hybrid DFT (HSE06) gives the (001) surface of arsenopyrite (FeAsS) (outermost layer As, subsurface S, from the bulk band edges) an IP of 5.53 eV. In experiments on SnS (Pnma), the ionisation energy is 4.71 eV (single crystal, 300 K, XPS). r²SCAN+rVV10 predicts that the (130) surface of SnS (Cmc21) (ending in S over Sn, from the bulk band edges) has an IP of 5.36 eV. DFT (r2SCAN) gives a (001)-oriented ordered CuGa0.75Al0.25Se2 surface (P1) (outermost layer Cu, subsurface Se, Cu, Se and Al, from the bulk band edges) an IP of 5.08 eV. hybrid DFT (HSE06) gives a (010)-oriented VMgO3 surface (Cmcm) (outermost layer O, subsurface MgV, from the bulk band edges) an IP of 7.38 eV. r²SCAN+rVV10 gives a (31-3)-oriented ordered Hg0.5Cd0.5Te surface (Cm) (outermost layer HgCdTe2, subsurface HgCdTe2, from the bulk band edges) an IP of 5.18 eV. DFT (r2SCAN) predicts that a (001)-oriented ordered MgSiAs0.5P1.5 surface (C2) (outermost layer half a plane of As, subsurface Mg, from the bulk band edges) has an IP of 4.96 eV. hybrid DFT (HSE06) predicts that a (110)-oriented Ga2BaB2O7 surface (Cmcm) (outermost layer O, subsurface GaO2, from the bulk band edges) has an IP of 7.68 eV. DFT (r2SCAN) gives a (001)-oriented Sn3GeO5 surface (P2_1) (outermost layer half a plane of Sn, subsurface Sn, from the bulk band edges) an IP of 4.73 eV. hybrid DFT (HSE06) predicts that a (100)-oriented orthorhombic Ru2Si3 surface (outermost layer Si, subsurface 2 Ru, from the bulk band edges) has an IP of 5.09 eV. hybrid DFT (HSE06) predicts that a (011)-oriented CoSeO4·5H2O surface (P-1) (outermost layer O (out of OH2), subsurface 2 H (out of OH2) and H, from the bulk band edges) has an IP of 7.26 eV. hybrid DFT (HSE06) gives a (01-11)-oriented Ru2PtBa6O12Cl2 surface (P-3m1) (outermost layer O, subsurface Ba and BaO2Cl, from the bulk band edges) an IP of 4.66 eV. r²SCAN+rVV10 gives the (110) surface of CuHg2AlTe4 (Pmn21) (ending in CuTe over HgTe, from the bulk band edges) an IP of 4.92 eV. DFT (r2SCAN) predicts that a (111)-oriented ullmannite-type IrSbS surface (outermost layer 3 Sb, subsurface S, from the bulk band edges) has an IP of 5.38 eV. Measurements on AlN (P63mc) find an ionisation energy of 9.5 eV (air-exposed epitaxial film, unchanged after sputter and anneal, synchrotron ARUPS). DFT (r2SCAN) gives the (110) surface of AlN (Fm-3m) (ending in AlN over AlN, from the bulk band edges) an IP of 5.51 eV. r²SCAN+rVV10 gives a (201)-oriented TlF surface (Pbcm) (outermost layer Tl, subsurface F, Tl and F, from the bulk band edges) an IP of 5.93 eV. DFT (r2SCAN) gives the (100) surface of Mg2GeO4 (Fd-3m) (ending in half a plane of Mg2O4 over Ge, from the bulk band edges) an IP of 9.16 eV.